At the DFT (r2SCAN) level, the (0001) face of Re4MoN3 (P63/mmc) shows a workfunction of 5.76 eV.
According to DFT (r2SCAN), Fe2Al3Te2 (P2/m) has a total magnetic moment per atom of 0.00 μB per atom.
At the hybrid DFT (HSE06) level, SnTiCa2Si2O10 (P-1) shows an average volume per atom of 11.9 Å³ per atom.
At the DFT-PBEsol level, the (102) face of tricobalt phosphide (P4/nmm) shows a workfunction of 4.64 eV.
According to r²SCAN+rVV10, MoBSe3 (P-3m1) has an elastic shear modulus of 36 GPa and a Young's modulus (Y) of 87 GPa.
According to DFT (r2SCAN), the (21-31) surface of Rb2K4O (P-6m2) (remark: perhaps lowered by a distortion) has a specific surface energy of 0.09 J/m².
At the r²SCAN+D4 level, Bi2NbHf (Pmma) (treated as non-magnetic) shows a D_calc of 10.95 g/cm³ and a density of states at the Fermi energy of 0.351 per eV per atom.
At the r²SCAN+rVV10 level, the (100) face of CaTl4Te3 (I4/mcm) shows a specific surface energy of 0.41 J/m².
According to DFT (r2SCAN), Sn4YLa3O14 (R-3m) has a compression modulus of 176 GPa.
At the DFT (r2SCAN) level, UAgS3 (Pnma) shows a highest magnetic moment on any atom of 1.25 μ_B, a net magnetization of 0.00 T and an energy of the lowest non-ferromagnetic order relative to the ferromagnetic state of -12 meV per magnetic atom.
According to DFT (r2SCAN), the (100) face of BeOsSi (Fdd2) has a workfunction of 4.79 eV.
According to hybrid DFT (HSE06), AlScSe3 (R3m) has a heat of formation of -1.45 eV atom⁻¹.